At the GFN1-xTB (tight binding) level, orthorhombic Si$_{5}$CGe$_{4}$ (Imm2, #44) (+0.5% biaxial strain in the (001) plane) shows a lowest optical phonon at the zone centre (negative if imaginary) of 72.14 cm⁻¹.
At the PET-OMat-S (machine-learned potential) level, orthorhombic Ni$_{3}$Zn$_{3}$GaPb (Amm2, #38) shows a lowest optical phonon at the zone centre (negative if imaginary) of 28.25 cm⁻¹.